Computed values

r²SCAN predicts that CaPb3W4O16 [P-4] has a net spin moment of 0.00 Bohr magnetons per atom.
r²SCAN predicts that Ti2Os [I4/mmm] has a net spin moment of 0.00 Bohr magnetons per atom.
r²SCAN predicts that MgRu4Os2Al2Si7 [P-1] has a net spin moment of 0.00 Bohr magnetons per atom.
r2SCAN+rVV10 gives beta-molybdenum disilicide a net spin moment of 0.00 Bohr magnetons per atom.
r2SCAN+rVV10 gives TlO(OH) [Pnma] a net spin moment of 0.00 Bohr magnetons per atom.
r²SCAN gives GdMgSn [I4/mmm] a net spin moment of 0.00 Bohr magnetons per atom.
r²SCAN predicts that Rb3Nb8O12 [I4/mmm] has a net spin moment of 0.00 Bohr magnetons per atom.
r²SCAN gives Mo6CdB6 [I-4m2] a net spin moment of 0.00 Bohr magnetons per atom.
r2SCAN+U predicts that AlTi15O32 [C2] (remark: the magnetic order is undecided) has a net spin moment of 0.02 Bohr magnetons per atom.
r²SCAN gives TbMoSi [P4/nmm] (remark: 4f moments left out; the magnetic order is undecided) a net spin moment of 0.13 Bohr magnetons per atom.
r²SCAN gives BaSc35As25S10 [Pmmm] a net spin moment of 0.00 Bohr magnetons per atom.
r²SCAN predicts that Ti3Ni12Sb [Im-3m] has a net spin moment of 0.00 Bohr magnetons per atom.